Formula & Space group & System & Functional & Formation enthalpy [eV per atom] \\
\hline
VWN2 & Pmm2 & - & DFT-LDA & -1.13 \\
trigonal In3PAsSb & P3m1 & - & PET-OMat-S (machine-learned potential) & -0.15 \\
Sc4InN5 & C2/m & - & PET-OMat-S+D3(BJ) (machine-learned potential) & -1.67 \\
trigonal AlInScN3 & P3m1 & P3m1 chemical order, 25% hetero-pairs & DFT (PBEsol) & -0.98 \\